Calculated properties

r2SCAN+U run on Sm7Mo7O30 [P-1] finished: shear modulus = 36 GPa, Young's modulus = 96 GPa
r2SCAN run on TaNb₂Sn [P4̄m2] finished: shear modulus = 40 GPa, Young's modulus = 111 GPa
r2SCAN run on CsLiS [P4/nmm] finished: shear modulus = 15 GPa, Young's modulus = 37 GPa
r2SCAN+U run on FePt₂SbO₈ [Imm2] finished: shear modulus = 92 GPa, Young's modulus = 245 GPa
r2SCAN run on CaAlZr₆N₈ [P3m1] finished: shear modulus = 143 GPa, Young's modulus = 354 GPa
r2SCAN run on CuZn₂Sb₂O₈ [C2/m] finished: shear modulus = 50 GPa, Young's modulus = 134 GPa
r2SCAN+U run on NiO₂ (nickel dioxide) [Pnma] finished: shear modulus = 99 GPa, Young's modulus = 248 GPa
r2SCAN+rVV10 run on ZnBe₃Se₄ [I4̄2m] finished: shear modulus = 48 GPa, Young's modulus = 120 GPa
r2SCAN run on Cu₂ZnAl [P4/mmm] finished: shear modulus = 50 GPa, Young's modulus = 133 GPa
r2SCAN+rVV10 run on (BF₃)(CF₄)₂(ClO₂F) [P1] finished: shear modulus = 4 GPa, Young's modulus = 11 GPa
PBEsol run on Ir2P [Fm-3m] finished: shear modulus = 103 GPa, Young's modulus = 278 GPa
r2SCAN run on Cs₂AgTaTe₄ [Fddd] finished: shear modulus = 6 GPa, Young's modulus = 15 GPa
r2SCAN run on CuBS₂ [Pca2₁] finished: shear modulus = 70 GPa, Young's modulus = 176 GPa
r2SCAN run on GeSe [P213] finished: shear modulus = 14 GPa, Young's modulus = 33 GPa
r2SCAN+D4 run on WO2 [P63/mmc] finished: shear modulus = 64 GPa, Young's modulus = 161 GPa
r2SCAN run on Ag2SiO3 [P212121] finished: shear modulus = 20 GPa, Young's modulus = 56 GPa
r2SCAN+rVV10 run on RbTlS2 [R-3m] finished: shear modulus = 9 GPa, Young's modulus = 25 GPa
r2SCAN+rVV10 run on Bi₂O₃ (bismuth(III) oxide) [C2/c] finished: shear modulus = 28 GPa, Young's modulus = 68 GPa; vs measured: Bi2O3 (β (tetragonal)): Young's modulus 90 GPa (490 nm film on fused quartz, (021) oriented, nanoindentation)
r2SCAN+rVV10 run on LuCuZn₂Te₄ [R3m] finished: shear modulus = 25 GPa, Young's modulus = 66 GPa
r2SCAN run on Cu2Ta4O11 [Ama2] finished: shear modulus = 48 GPa, Young's modulus = 133 GPa
r2SCAN run on La₃CuNi₂O₉ [P3̄c1] finished: shear modulus = 68 GPa, Young's modulus = 180 GPa
r2SCAN run on ThB₁₂ (thorium dodecaboride) [Fm3̄m] finished: shear modulus = 221 GPa, Young's modulus = 504 GPa
r2SCAN+rVV10 run on ordered Sr₀.₂₅Ca₀.₇₅SbS₂F [P1] finished: shear modulus = 15 GPa, Young's modulus = 39 GPa
r2SCAN run on AcInBiSb [P2₁/m] finished: shear modulus = 26 GPa, Young's modulus = 67 GPa
r2SCAN run on Os₂IrB₆ [Pmmn] finished: shear modulus = 122 GPa, Young's modulus = 323 GPa
r2SCAN+rVV10 run on KMnHTe [P3m1] finished: shear modulus = 12 GPa, Young's modulus = 30 GPa
r2SCAN+rVV10 run on La2CuSbSe5 [Pnma] finished: shear modulus = 22 GPa, Young's modulus = 59 GPa
r2SCAN run on orthorhombic LaYO3 [Pnma] finished: shear modulus = 65 GPa, Young's modulus = 170 GPa
r2SCAN run on BaPbSi₂O₆ [Cmcm] finished: shear modulus = 37 GPa, Young's modulus = 95 GPa
r2SCAN+U run on ordered Rb₀.₅Na₀.₅MoO₂ [P2/m] finished: shear modulus = 50 GPa, Young's modulus = 131 GPa
r2SCAN+rVV10 run on Al5Se8 [R-3m] finished: shear modulus = 24 GPa, Young's modulus = 64 GPa
r2SCAN+rVV10 run on TlTaW2Se6 [P-62m] finished: shear modulus = 28 GPa, Young's modulus = 70 GPa